| formula | case | functional | remark | result |
|---|---|---|---|---|
| Mo(110) (clean surface) | Mo(CO)6 adsorbed on a full inhibitor layer of butanethiol (bound by BuSH → C4H9S* + ½ H2; 5.9 per nm²), less one molecule per cell,, 1.54 nm² periodic slab, gas held at 10 Pa | transition-state theory on optB88-vdW//r²SCAN+rVV10 | not checked against measurements; with estimated vibrations | lg θeq for molecular adsorption at 250 °C, with no reactions considered -8.7 |
| W(110) (clean surface) | trimethylamine adsorbed, 1.13 nm² periodic slab, gas held at 10 Pa | transition-state theory on optB88-vdW//r²SCAN+rVV10 | not checked against measurements | lg θeq for molecular adsorption at 250 °C, with no reactions considered -1.3 |
| a-Si₃N₄ with an areal density of 4.3 per nm² for NH₂ and 4.3 per nm² for NH | MoO2Cl2 adsorbed on a full inhibitor layer of 1,2,4-triazole (bound by triazole + NH2* → C2H2N3* + NH3; 3.4 per nm²), 1.16 nm² periodic slab, gas held at 10 Pa | transition-state theory on r²SCAN+rVV10 | not checked against measurements; one patch of a glass that a learned potential made; the slab has a lower form; with estimated vibrations | lg θeq for molecular adsorption at 400 °C, with no reactions considered -4.1 |
| OH-covered wurtzite CoO(0001) (5.7 bridging OH/nm²) as a model for the native oxide on Co | H2 adsorbed on a full inhibitor layer of aniline (bound by aniline + OH* → C6H6N* + H2O; 3.6 per nm²), 1.40 nm² periodic slab, gas held at 10 Pa | transition-state theory on r²SCAN+rVV10 | this method missed its lab check on layers' densities and losses; includes a rearrangement of the surface; the reference surface relaxed to a lower form | lg θeq for molecular adsorption at 250 °C, with no reactions considered -8.4 |
| amorphous SiO₂ surface with an OH density of 4.1 nm⁻² | CF3COOH adsorbed, 1.45 nm² periodic slab, gas held at 10 Pa | transition-state theory on HSE06-D3(BJ)//r²SCAN+rVV10 | not checked against measurements; one patch of a glass that a learned potential made; the slab has a lower form | lg θeq for molecular adsorption at 250 °C, with no reactions considered -5.1 |
| amorphous Al2O3 with 7.2 OH per nm² | tetraisopropoxohafnium adsorbed, 2.22 nm² cell, gas at 10 Pa | transition-state theory on rev-vdW-DF2//r²SCAN+rVV10 | not checked against measurements; includes a surface proton's move; one patch of a glass that a learned potential made; the slab has a lower form | lg θeq for molecular adsorption at 250 °C, with no reactions considered 0.0 |
| Cu(111) (clean surface) | TaCl5 adsorbed on a full inhibitor layer of butanethiol (bound by BuSH → C4H9S* + ½ H2; 6.1 per nm²), 1.48 nm² periodic slab, gas held at 10 Pa | transition-state theory on r²SCAN+rVV10 | not checked against measurements; with estimated vibrations | lg θeq for molecular adsorption at 400 °C, with no reactions considered -9.9 |
| OH-covered Cu₂O(100) (5.6 bridging OH per nm²), a model for native Cu oxide | MoCl5 adsorbed on a full inhibitor layer of bis(dimethylamino)dimethylsilane (bound by SiMe2(NMe2)2 + H* → SiC4H12N* + C2H7N; 1.4 per nm²), 1.43 nm² periodic slab, gas held at 10 Pa | transition-state theory on optB88-vdW//r²SCAN+rVV10 | not checked against measurements; with estimated vibrations | lg θeq for molecular adsorption at 400 °C, with no reactions considered -0.1 |